First-principles data

We ran HISS on a film with its surfaces parallel to the (110) planes of Ti6C5 (about 9 Å thick, with Nb for the outermost Ti) and found that its electronic DOS in a window of about ±0.2 eV centered on the Fermi energy is 0.278 states/eV per atom, its electron spin polarization in an energy window around EF is 20.20 % and its largest local spin magnetic moment μ_spin is 0.250 μ_B.
When ZnCdSe2 (space group Pmn21) is calculated with AM05, the absorption edge at α = 10 μm⁻¹ is 2.526 eV, the optical constant n at 193 nm is 2.101 and the Im(ñ) at 193 nm is 1.908.